| Formula | Space group | Case | Theory | Result |
|---|---|---|---|---|
| Cd3Mg4Te8Zn | #81 | - | r²SCAN | clamped-ion permittivity ε_∞ computed with the r2SCAN functional 6.07 |
| CuNi3Si4 | #6 | - | r²SCAN | 300 K resistivity of 8-nm-wide square nanowires calculated with the r²SCAN functional 20.3 μΩ·cm |
| Ge2N10Sc3Ti4 | #164 | spin-orbit: if heavy | r²SCAN | r2SCAN electron-phonon resistivity at 300 K in the lowest-resistivity direction, including any SOC correction 26.16 μΩ·cm; resistivity along the most resistive direction divided by that along the least resistive (r²SCAN, any spin-orbit correction included) 306.10; phonon contribution to the resistivity at 77 K from Ziman's formula with the r2SCAN functional and any spin-orbit coupling (SOC) correction 2.13 μΩ·cm; phonon-limited TCR at 300 K 0.483 % per K; r2SCAN Drude scattering time τ of electrons at 300 K, including any SOC correction 9.5 fs; plasma frequency (r2SCAN, with any SOC correction) 3.63 eV |
| Zn3SiAs2Se2 | P-4m2 | - | HSE06 | minimum direct CB1–CB2 splitting near the CBM (HSE06, up to 5 eV) 0.07 eV |
| Na6Mg3CrSi2O12 | P1 | - | r2SCAN+U | modulus of rigidity (G) 34 GPa; modulus of elasticity 89 GPa |
| FLaO2Zn | #62 | - | HSE06 | net magnetic moment μ 0.00 μ_B/atom |
| AsCu2O4 | #2 | - | r2SCAN+U | net magnetic moment μ 0.00 μ_B/atom |
| F3Y | #165 | - | DD-r2SCANH with spin-orbit coupling | calculated band-gap energy 12.84 eV |